First-principles data

Task: estimate the DFT-r2SCAN result for the Sb_{La} defect in A-type lanthana (+2 charge state, on the oxygen site with 4 lanthanum neighbors between 2.37 and 2.45 Å).
Answer: Bader charge of La (mean over 2 atoms 4.3 Å from the defect's centre) 2.10 e and Bader charge of La (one atom 5.4 Å from the defect's centre) 2.10 e

Task: estimate the ωB97M-V//PBE0-D3(BJ) result for the gas-phase reaction Si(OMe)4 + HF → SiF(OMe)3 + MeOH (remark: not checked against measurements; the barrier from the reactants' complex may be much higher).
Answer: activation enthalpy at 298 K (one step, from separated reactants) 50.4 kJ/mol, Gibbs energy of activation at 298 K and 1 bar (one step, from separated reactants) 96 kJ/mol, Gibbs energy of activation at 500 K and 1 bar (one step, from separated reactants) 125 kJ/mol and Gibbs energy of activation at 700 K and 1 bar (one step, from separated reactants) 155 kJ/mol

Q: What does DFT-r2SCAN give for N_O in low-density a-InGaZnO4 (4.75 g/cm³) (O site with Ga–O = 1.82 Å and In–O = 2.07, 2.17 Å before defect formation) (remark: a learned potential made the glass; not checked against measurements, and a related check on crystals missed; a single hole may be bound too weakly; one site in one model)?
A: The transition level below conduction band (+1/0) is 1.52 eV, the transition level below conduction band (0/-1) is 0.17 eV, the transition level above valence band (+1/0) is 0.08 eV and the transition level above valence band (0/-1) is 1.43 eV.

Task: estimate the transition-state theory on r2SCAN+rVV10 result for dicarbonyl(cyclopentadienyl)cobalt adsorbed on bare TiN(100) (1.16 nm² cell, gas at 10 Pa) (remark: not checked against measurements; the adsorbed molecule has a nearly broken bond).
Answer: log10 of the equilibrium fractional coverage by the intact molecule, ignoring reactions (250 °C) 0.0

Q: What does rev-vdW-DF2 give for the decomposition of surface-bound CH3OH to surface-bound CH3 and OH on aluminum-terminated Al3Ti(110) (remark: this method missed its lab check)?
A: The activation barrier from the adsorbed reactant is 1.13 eV and the energy of the transition state relative to the gas-phase reactant is 0.44 eV.

Q: What does RPBE ΔSCF on r2SCAN+rVV10 geometries give for a C atom (bonded to H and 2 C) of intact adsorbed hexafluoroacetylacetone (enol) on Mo(110), with half a layer of O in threefold hollows (2×1) (coverage 0.89 per nm²) (remark: not checked against measurements; at best metastable, as a reacted form is lower)?
A: The core-level C 1s binding-energy shift (relative to C bonded to H and 2 C in gaseous Hhfac, after adding the adsorbate-free surface's work function) is -2.49 eV.

Task: estimate the DD-r2SCAN result for the Ru_{Al} defect in α-aluminum oxide (net spin moment: 1 μB for charge 0, 0 μB for charge -1) (remark: such values missed their lab check).
Answer: vertical emission energy if radiative (electron capture at charge 0) 3.65 eV, vertical photoionization energy (electron release from charge -1) 5.92 eV, vertical emission energy if radiative (hole capture at charge -1) 4.23 eV and vertical photoionization energy (hole release from charge 0) 6.49 eV

Q: What does RPBE on rescaled PBEsol geometries give for a foreign Cd atom on the (111) crystal face of nickel [Fm-3m] (unreconstructed vicinal (332) surface, close-packed B-type steps (triangular microfacet), terrace width 11.3 Å, one Cd per 7.3 Å of step length, relative to Cd substituting for a surface Ni atom at the terrace center) (remark: not checked against measurements)?
A: The site energy (in place of a step-edge Ni atom) is -0.33 eV, the site energy (in place of a top-layer Ni atom at the step's foot) is 0.99 eV, the site energy (attached to the step as an adatom, with the extra Ni atom at the bulk's energy) is -0.30 eV and the site energy (as an adatom on the terrace, with the extra Ni atom at the bulk's energy) is 0.03 eV.

Task: estimate the r2SCAN+rVV10 result for the etch step (*Ge)2(*GeF)GeF → (*Ge)2GeF2 + *Ge (F moving from its neighbour; once the site has reacted with 1 F2) on bare Ge(100) with tilted surface dimers in a p(2×2) arrangement (A = 1.28 nm² per surface cell).
Answer: zero-point correction to the activation barrier -0.02 eV and zero-point correction to the reaction energy -0.01 eV

Q: What does DFT-HSE06 give for the Tc_{Si} defect in silicon (charge 0, spin 1/2, about D2d symmetry, nucleus: Si with 4 Si at 2.35 to 2.36 Å, 3.87 Å from the atom with the most spin, mean of 8 alike) (remark: the isotropic part lacks core polarization)?
A: The isotropic ²⁹Si hyperfine coupling a is -2.72 MHz and the axial ²⁹Si hyperfine coupling b (A∥ = a + 2b) is -0.56 MHz.

Task: estimate the r2SCAN+rVV10 result for the etch step (*N)2GeF2 + HF(g) + H2O(g) → (*N)GeF3···*NH + H2O(g) (HF adding across the Ge-N back bond, with H2O as the proton's relay; once the site has reacted with 1 HF; Ge in place of the reacting Si atom; the site also has a dative bond to *NH2) on β-Si3N4(0001) with surface group densities of 6.0 nm⁻² for NH2 and 6.0 nm⁻² for NH (1.50 nm² slab model) (remark: this method missed its lab check on barriers; a lower adsorbed state, with the proton already passed, may exist).
Answer: activation barrier (from the adsorbed state) 0.66 eV

Q: What does DFT-PBEsol give for a (201)-oriented ruthenium aluminide surface [Pm-3m] (unreconstructed, vicinal to Al-ended (100), lowest-energy edge termination in PBEsol at midway chemical potentials, whose least coordinated atom is Al with 6 neighbours, with 0.5 more Al atoms per period than the crystal and its terraces would have) (remark: not checked against measurements)?
A: The work function is 3.96 eV.

Task: estimate the PBEsol on HSE06 geometries result for the N_{O} defect in cubic yttria (charge +3, spin 1, about C1 symmetry, nucleus: Y with 5 O at 2.15 to 2.30 Å and 1 N at 2.72 Å, 2.72 Å from the atom with the most spin) (remark: this charge is never the stable one).
Answer: net spin on the atom (in its Voronoi cell) 0.013 electrons

Task: estimate the HSE06 on r2SCAN geometries result for a Ga atom (bonded to 4 O; 3.76 Å from the defect) at an O vacancy holding one H (charge +1; as H on metal; the missing O was bonded to 4 Ga; nearest metals Ga at 1.8 Å, Ga at 2.1 Å, Ga at 2.2 Å, Ga at 2.3 Å and Ga at 3.4 Å) in amorphous Ga2O3 (remark: such values missed their lab check; a learned potential made the glass).
Answer: quadrupole coupling C_Q of ⁷¹Ga 24.1 MHz

Task: estimate the r2SCAN ΔSCF on r2SCAN+rVV10 geometries result for an S atom (bonded to H and C, and to Zr of the surface; donating an H bond to O) of intact adsorbed EtSH on monoclinic ZrO2(-111) hydroxylated to 4.5 bridged OH groups/nm² (coverage 0.75 × 10¹⁴ cm⁻²) (remark: not checked against measurements; at best metastable, as a reacted form is lower).
Answer: core-level S 2p3/2 binding-energy shift (relative to S bonded to H and C in gaseous EtSH) -1.02 eV, initial-state part of the S 2p3/2 shift (relative to S bonded to H and C in gaseous EtSH) 0.56 eV and final-state (screening) part of the S 2p3/2 shift (relative to S bonded to H and C in gaseous EtSH) -1.58 eV

Task: estimate the ωB97M-V/C-PCM//B3LYP-D4 result for cleavage by OH⁻ in water of the Si–N bond of a corner Si(OH)-NH unit in the silicon nitride cage cluster Si4(NH)6 with its remaining corners capped by H (plus 3 explicit H2O, etchant conc. 1 M, proceeding associatively) (remark: this method missed its lab check).
Answer: Gibbs energy of the reactant complex relative to the separated reactants (25 °C) -8.5 kJ/mol, Gibbs energy of the first transition state relative to the separated reactants (Si-O forms and H transfer, 25 °C) 55.2 kJ/mol, Gibbs energy of the intermediate relative to the separated reactants (adduct, 25 °C) 25.1 kJ/mol, Gibbs energy of the second transition state relative to the separated reactants (Si-N breaks and 2 H transfers, 25 °C) 36.2 kJ/mol and Gibbs energy of the product complex relative to the separated reactants (25 °C) -96.9 kJ/mol